r²SCAN predicts that the (110) orthorhombic CuSScSe2Sr surface (Cmcm) (film thickness 3.7 Å) has a surface energy of 0.75 J/m2. r²SCAN predicts that the neutral v_Al defect (next to 10 Al) in triclinic Al11LaRh (P-1) (26-atom simulation cell) has a mean outward shift of the defect site's first shell of neighbours of -0.067 Å and a largest shift of a host atom of 0.182 Å. OFR2 gives the W_Si defect in trigonal tantalum disilicide (TaSi2) (P3_212) (sublattice concentration 1/18) (remark: doubtful: it includes the strain energy of another functional's geometry) a substitution energy of 2.42 eV. LDA+SOC predicts that the (100) surface of Co3Pd (I4/mmm) (3.6 Å film) has a net moment of 1.48 μB/atom. mTASK gives a 2D sheet of rhombohedral Cl2HLa (R3m) (number of layers: 1) a calculated band gap of 5.96 eV. HSE06+D3(BJ) gives the Si_Sb defect (3-fold site) in stibnite (antimony(III) sulfide) (sublattice concentration 1/16) (remark: doubtful: it includes the strain energy of another functional's geometry) a substitution energy of 0.48 eV. rev-vdW-DF2 predicts that a sheet of NbSe2Cl2 (P-1) (1 layer) has an ionization energy of 5.42 eV. rev-vdW-DF2 gives trigonal F2O6P2Sn (P-3) a calculated widest gap near the Fermi level of 4.322 eV and a calculated gap between filled and empty levels of 4.322 eV. PET-OMat-S (machine-learned potential) gives tetragonal AgCaSr (I4mm) a bulk modulus of 22 GPa. r2SCAN+SOC gives the (11-20) trigonal AsBaSb surface (P3m1) (film thickness 12.0 Å) (remark: doubtful: it includes the strain energy of another functional's geometry) a surface energy of 0.26 J/m2. AM05 gives the (110) surface of Co4Pt5Ni (P4/mmm) (7.5 Å film) a work function of 4.99 eV. r²SCAN gives the Cd_Mg defect in monoclinic Ag2Au5Mg (C2/m) (sublattice concentration 1/4) a substitution energy of 1.02 eV. r²SCAN predicts that the (001) surface of NaPrO2 (I41/amd) (5.4 Å film) has a net moment of 0.50 μB/atom. HSE predicts that a neutral Ba vacancy in Ba2TiRuO6 (I4/mmm) (30-atom cell) has a net spin moment of the cell of 8 μB and a largest spin moment on one atom of 1.647 μB. HSE gives the (100) tetragonal Co4Ge6Zr surface (I-42m) (film thickness 9.2 Å) a density of states within about 0.2 eV of the Fermi level of 0.308 states/eV per atom. LDA predicts that tetragonal MgPd4Pt4 (I4/mmm) (remark: doubtful: it includes the strain energy of another functional's geometry) has an energy of formation of -0.27 eV/atom.